crystal & space group & theory & result \\
\hline
InCrS$_{2}$ & P6$_{3}$/mmc, hexagonal & DFT (r2SCAN) & theoretical density 4.82 g/cm^3; cohesive energy 3.72 eV per atom; DOS at E$_{F}$ 0.057 per eV per atom \\
CuTiTeO$_{5}$ & P2$_{1}$/c, monoclinic & r2SCAN+rVV10 & E$_{form}$ -1.84 eV per atom \\
Ti2MoN4 & Amm2 & DFT (r2SCAN) & total magnetic moment per atom 0.00 μB/atom \\
NbCo$_{2}$Pt & I4/mmm, tetragonal & DFT (r2SCAN) & shear modulus μ 70 GPa; Young's modulus of elasticity 188 GPa \\